First-principles data

At the HSE06-D3(BJ)//r2SCAN+rVV10 level, the reaction O-H* + O-Zr(NMe2)3* → (O)2Zr(NMe2)2* + HNMe2 (later ligand exchange; following O-H* + Zr(NMe2)4 → O-Zr(NMe2)3* + HNMe2; the grafted Zr is bonded to one O and one OH of the surface) on amorphous InGaZnO4 with 6.9 OH/nm² (A = 1.16 nm² per surface cell) (remark: r2SCAN+rVV10 missed its lab check on barriers; a lower path may exist; may be largely strain; one patch of a glass that a learned potential made; the saddle may be that of another motion) shows an E_a (relative to an intermediate) of 0.07 eV.

At the scalar-relativistic PBE0 level, a free pair of neutral phosphorus and hafnium atoms (pair energy minus the sum of the isolated-atom energies, lowest state found) (remark: not checked against measurements) shows an energy relative to the separated atoms at R = 0.25 Å of 10074.5 eV, an energy relative to the separated atoms at R = 0.3 Å of 6390.8 eV, an energy relative to the separated atoms at R = 0.35 Å of 4268.3 eV, an energy relative to the separated atoms at R = 0.4 Å of 2964.3 eV, an energy relative to the separated atoms at R = 0.45 Å of 2107.7 eV and an energy relative to the separated atoms at R = 0.5 Å of 1518.3 eV.

At the harmonic transition-state theory on rev-vdW-DF2 level, the reaction Ti(CH3NCH2)(N(CH3)2)2(Cp)* → Ti(N(CH3)2)2(Cp)* + CH3NCH2* on N/Ti-terminated TiN(100) (remark: this method missed its lab check on barriers) shows a log10(k_1/s⁻¹), forward step, T = 200 °C of -3.0, a log10(k_1/s⁻¹), forward step, T = 300 °C of 0.0, a log10(k_1/s⁻¹), forward step, T = 400 °C of 2.0 and a log10 k_b (s⁻¹ per site, unit coverages) at 300 °C of -2.6.

According to GGA-PBEsol, interstitially dissolved B at the [001] symmetric tilt Σ5 (310) boundary in CsCl-type RhAl (one solute per 0.84 nm² of boundary area) (remark: not checked against measurements) has a change in ideal work of separation per segregant atom, Rice-Wang thermodynamic model, segregant at its most favourable site on either fracture surface (negative if embrittling) of -0.11 eV.

According to HISS, interstitial hydrogen near the SiO2-on-Si0.75Ge0.25(001) interface, Si0.75Ge0.25 strained to Si (6.8 Å from interface 2 toward the Si0.75Ge0.25 bulk, bonded to 1 Ge and 1 Si when q = +1, to 1 Si when q = -1) (remark: one site in one model; a metastable level in HSE06; its depth differs with its charge; the same calculation in HSE06 missed its lab check) has a (0/-1) charge transition level above the VBM of Si0.75Ge0.25 of 0.55 eV.

According to r2SCAN on r2SCAN+rVV10 geometries, hexagonal WSe2 (2H, P63/mmc) with 6.25% N occupancy of the Se site (2.0×10²¹ N atoms/cm³) (neutral dopants periodically arranged in the layered bulk, cell fixed to the undoped r2SCAN+rVV10 one, spin-orbit interaction omitted) (remark: not checked against measurements; its carriers are neither clearly free nor bound) has an energy of the conduction valley at 0.25 of the way from K to H relative to the band edge (undoped host) of 0.255 eV, a change on doping in the energy of the conduction valley at 0.25 of the way from K to H relative to the band edge of -0.315 eV and a depth of the valence valley at K below the valence band edge (undoped host) of 0.224 eV.

According to r2SCAN meta-GGA, interstitial H at the coincidence interface of tetragonal MoSi2(110) with β-Si3N4(0001) (area per solute 0.53 nm², supercell with 3:1 surface cells, rotation angle 29.9°, in-plane strains in Si3N4 of 3.1% and 2.8%) (remark: this method missed its lab check; an idealized interface, with no sites tried inside the Si3N4; may not be fully relaxed; the fracture surfaces are metastable; includes a transfer of charge that parted faces wouldn't have) has a Rice-Wang ΔW_sep per solute, solute retained on the cleaved Si3N4 surface (< 0 embrittling) of -0.76 eV and a W_sep(segregated) − W_sep(clean) per unit area, solute on the Si3N4 fracture surface of -0.23 J m⁻².

At the r2SCAN meta-GGA level, Ti solute atom at the Σ3 (111) symmetric tilt grain boundary about [1-10] in fcc Al (in the boundary plane on an Al site, 1 solute per 0.83 nm²) (remark: this method missed its lab check; may depend on the cell's size) shows an E_seg relative to a substitutional site in bulk Al (negative if bound) of 0.00 eV.

According to r2SCAN+rVV10//rev-vdW-DF2, Mo(HCl)(NH2)Cl2_ads → Mo(NH2)Cl2_ads + HCl_ads on Mo2N(001) (β phase, Mo/N surface termination) (remark: the same calculation in rev-vdW-DF2 missed its lab check; the barrier may be far too high, as the path may not begin at the reactant's lowest pose; further bonds break past the saddle) has a barrier height from the adsorbed reactant to the transition state of 0.69 eV.

At the r2SCAN meta-GGA level, the recoil ejection of Cl from the surface of clean Si(100)-p(2×2) buckled-dimer surface after addition of 5.1 Cl atoms per nm² (outermost Cl atom with 1 Cl-Si bond to the surface, recoil along the outward surface normal, 1.18 nm² cell, 0 K) (remark: Bader's method divides the host's own bonds unreliably) shows a pre-recoil average Bader net charge of the silicon atoms bonded to it of 0.70 e.

At the ωB97M-V/SMD//B3LYP-D4 level, the reaction of H2O2 with SiHF-Si in aqueous solution (Si-Si bond oxidation, (100)-like edge of a Si10 cage cluster capped with H) (explicit solvation by 3 extra waters, 1 molar etchant, oxidation in more than one elementary step) (remark: this method missed its lab check; the change with temperature is unreliable) shows a Gibbs free energy barrier at 80 °C (largest rise from the reactants or any preceding minimum) of 99.5 kJ/mol and a log10 of the Eyring rate constant per bond (s⁻¹) at 80 °C and 1 M etchant of -1.8.

At the r2SCAN+rVV10 level, Si2H6 adsorbed on bare Ni(111) (coverage 1.20 per nm², reacted: split into Si2H5 (on Ni) and H (on Ni), 1 Si-H bond opened) (remark: this method missed its lab check; other products may be lower) shows a reactive adsorption energy E_ads vs. gas-phase adsorbate (more negative = stronger binding) of -4.05 eV.

At the transition-state theory on r2SCAN+rVV10 level, RuO4 adsorbed on a full inhibitor layer of pivalic acid (bound by tBuCOOH + OH* → C5H9O2* + H2O; 2.8 per nm²), less one molecule per cell, on amorphous SiO2 with 4.1 OH per nm² (1.45 nm² cell, gas at 10 Pa) (remark: not checked against measurements; one patch of a glass that a learned potential made; the slab has a lower form; with estimated vibrations) shows a log10 θ_eq of the intact molecule at 250 °C, neglecting reactions of -6.8.

According to harmonic transition-state theory on optB88-vdW//rev-vdW-DF2, loss of the cyclic CCH2CH2CHCHCH2CH2CH ligand from adsorbed Ru(cyclo-CCH2CH2CHCHCH2CH2CH) to the Ru(0001) surface, leaving Ru* (remark: the same calculation in rev-vdW-DF2 missed its lab check on barriers; only an estimate, as no saddle converged) has a log10(k_1/s⁻¹), forward step, T = 200 °C of 2.7, a log10(k_1/s⁻¹), forward step, T = 300 °C of 4.5, a log10(k_1/s⁻¹), forward step, T = 400 °C of 5.8 and a log10 k_b (s⁻¹ per site, unit coverages) at 300 °C of 5.0.

At the detailed balance with unit sticking on RPBE//rev-vdW-DF2 level, AlHI2 adspecies on the Al termination of Al3Ti(110) (remark: the same calculation in rev-vdW-DF2 missed its lab check on binding energies) shows a log10 of the desorption rate constant in s⁻¹ at 200 °C of 2.1, a log10 of the desorption rate constant in s⁻¹ at 300 °C of 4.8 and a log10 of the desorption rate constant in s⁻¹ at 400 °C of 6.6.

According to LDA on r2SCAN+rVV10 geometries, the (11-20) 180° domain wall in wurtzite Al0.667Mg0.167Ti0.167N (armchair 180° wall, one random site decoration, 240 sites) (remark: not checked against measurements) has a domain wall formation energy (DWE) of 251 mJ/m² and an average barrier to domain-wall displacement by one step with the wall constrained to stay planar of 153 mJ/m².

At the PBEsol ΔSCF on r2SCAN geometries level, a Hf interstitial (Hf(i)) in m-hafnia (charge 0, atom: Hf with 6 O at 2.11 to 2.73 Å and 3 Hf at 2.58 to 2.85 Å, part of the defect) (remark: such values missed their lab check, which had only other elements; the frozen core may make Hf's shifts 10 to 20% too large) shows an E_B(Hf 4f) − E_B(Hf 4f, perfect crystal) of -2.73 eV.

According to PBEsol on r2SCAN geometries, substitutional Ni on the Al sublattice at an anti-phase boundary on (110) in IrAl (space group Pm-3m) (fault vector 1/2[1-11], slid laterally off the ideal configuration) (remark: not checked against measurements; the reference site may not be converged; this method finds another magnetic state) has a segregation energy at the site closest to the fault plane (negative = bound) of 0.535 eV and an E_seg at the most stable site near the fault, negative for binding of 0.328 eV.

At the PBE0-D3(BJ)//ωB97X-D3(BJ) level, e + Mo(O2CH)3 → O2CH + Mo(O2CH)2+ + 2e (dissociative ionization, gas phase) (remark: not checked against measurements) shows a thermochemical threshold at 0 K of 11.87 eV.

At the LC-ωPBE-D3(BJ)/SMD//B3LYP-D4 with no outer waters level, the aqueous conversion of [TiOCl2(OH)(H2O)2]⁻ (distorted octahedral, singlet) to [TiOCl2(OH)]⁻ (tetrahedral, singlet) (balanced by liquid water) (remark: not checked against measurements) shows a Gibbs energy change under standard-state conditions at 25 °C of -16.5 kJ/mol.

At the r2SCAN on r2SCAN+rVV10 geometries level, reacted Si2H6 (split into H5Si2 (on O) and H (on Al)) on clean α-Al2O3(0001) (0.73 nm⁻² coverage) (remark: other products may be lower) shows a ΔVL on adsorption with respect to the adsorbate-free substrate of -0.13 eV.

According to LAK on r2SCAN geometries, an O atom (bonded to 4 Zn; 2.96 Å from the defect) at interstitial H (charge +1; as a hydroxyl; nearest metals Zn at 2.5 Å, Zn at 2.5 Å, Zn at 2.6 Å, Zn at 2.7 Å and Ga at 3.2 Å) in amorphous indium gallium zinc oxide with an atomic ratio of In:Ga:Zn = 1:1:4 (remark: such values missed their lab check; a learned potential made the glass; the sign means little, as η is near 1) has a ¹⁷O quadrupolar coupling constant C_Q of -3.05 MHz.

According to harmonic transition-state theory on optB88-vdW//rev-vdW-DF2, the conversion of adsorbed CH3CH and adsorbed oxygen into adsorbed CH2CH and adsorbed OH on W(110) (remark: the same calculation in rev-vdW-DF2 missed its lab check on barriers) has a 200 °C forward rate constant per site at unit coverages, log10(k/s⁻¹) of -1.3, a 300 °C forward rate constant per site at unit coverages, log10(k/s⁻¹) of 1.2, a 400 °C forward rate constant per site at unit coverages, log10(k/s⁻¹) of 3.0 and a log10 k_b (s⁻¹ per site, unit coverages) at 300 °C of 5.6.

At the RPBE//r2SCAN+rVV10 level, the reaction SiHCl3(g) → SiHCl2* + Cl* (dissociative adsorption) at the two atoms of one dimer (bare Si and bare Si) on H-covered silicon (001) surface with 2×1 periodicity, apart from the reaction site, containing one subsurface Sn atom just under the reaction site (A = 2.36 nm² per surface cell) (remark: r2SCAN+rVV10 missed its lab check on barriers) shows a ΔE‡ (from the adsorbed state) of 0.27 eV, a transition-state energy relative to the separated reactants of 0.44 eV, a backward reaction barrier of 2.00 eV and a max(E_j − E_i) over all states i and later states j of the reaction path of 0.44 eV.

According to LAK on r2SCAN geometries, a Ga atom (neighbours O at 1.85, 1.88 and 1.90 Å; nearest metal Ga at 3.14 Å; 1.73 Å from the defect) with the most spin in its sphere at an O vacancy (charge +1; the missing O was bonded to 2 Ga and 1 Zn; nearest metals Ga at 1.7 Å, Ga at 2.2 Å, Ga at 3.1 Å, Zn at 3.3 Å and Zn at 3.4 Å) in amorphous indium gallium zinc oxide with an atomic ratio of In:Ga:Zn = 1:1:2 (remark: not checked against measurements; a learned potential made the glass; the isotropic part lacks core polarization; this form is never the stable one in HSE06) has an isotropic ⁶⁹Ga hyperfine interaction A_iso of 1487 MHz, a gallium-69 principal hyperfine value of least magnitude of 1433 MHz, a gallium-69 principal hyperfine parameter A of intermediate magnitude of 1435 MHz and a principal value of A(⁶⁹Ga) with the largest magnitude of 1595 MHz.

According to ωB97M-V//ωB97X-D3(BJ), gaseous TiOCl⁻ (triplet, anion of: chlorooxotitanium) (remark: the singlet is spin-contaminated, so the true gap is probably about twice this) has a S–T gap E_singlet − E_triplet (without ZPVE) of 0.12 eV.

According to BEEF-vdW on rev-vdW-DF2 geometries, an ordered monolayer of the thiol C8H18S (R-SH → RS* + H*, R = octyl, H* on a surface anion) on bare (10-10) surface of AlN (Γ = 4.32 molecules nm⁻², 2/cell) (remark: this kind of calculation missed its lab check; such changes were mostly too negative) has a work function shift ΔΦ on coating (vacuum-level step, excluding band bending) of -0.23 eV.

At the HSE06 + Boltzmann transport with a constant relaxation time level, NiBi2 (space group C2/m) (r2SCAN-relaxed structure, b < c < a) (remark: the same calculation in r2SCAN missed its lab check on Hall coefficients for a constant mean free path; the mean Hall coefficient's sign depends on the scattering that is assumed) shows an ordinary Hall effect (OHE) coefficient averaged over orientations at 295 K (weak field, negative for electrons) of -0.502 ×10⁻¹⁰ m³/C.

At the HSE06 on r2SCAN geometries level, an In atom (bonded to 5 O at 2.02 to 2.27 Å) in amorphous indium gallium zinc oxide with an atomic ratio of In:Ga:Zn = 1:3:2 (pristine structure from quench run 5) (remark: such values missed their lab check, which had only other elements; a learned potential made the glass) shows a C_Q(¹¹⁵In) of -340 MHz.

At the r2SCAN ΔSCF on HSE06 geometries level, an O atom (bonded to 1 Si at 1.61 Å and 1 Hf at 1.93 Å with an angle of 156°; 1.5 Å into the amorphous SiO2 from the SiO2/HfO2 interface nearest the channel's upper face) in a stack of HfO2/SiO2 doped with Al on (001)-oriented Si (remark: atoms' shifts narrowly missed their lab check; one small model of the interface; a final state kept from drawing electrons into an empty level) shows an O 1s CLS (ref. mean BE inside a-SiO2 on the upper channel surface) of -0.68 eV.

At the DLPNO-CCSD(T)/CBS//B3LYP-D4 plus ωB97M-V/SMD solvation level, HF + In(OH)2(OIn(OH)2(H2O))(H2O) → InF(OH)2(H2O) + In(OH)3(H2O) in aqueous solution (undissociated species, c = 1 mol/L, pure H2O as implicit solvent only) (remark: checked against only a few measurements; the continuum hydrates HF too weakly) shows a free energy of reaction ΔG_r (T = 25 °C) of -9.9 kJ/mol.

At the PBE0-D3(BJ) level, gaseous [Ga(OEt)3]2 shows a shortest Ga-O bond in the coordination sphere of the central atom of 1.778 Å, a maximum centre–ligand Ga–O bond distance of 1.924 Å, an IAO charge on the central Ga of 1.19 e, a QTAIM atomic charge q(Ga) at the central atom of 1.94 e and a central atom–central atom distance of 2.917 Å.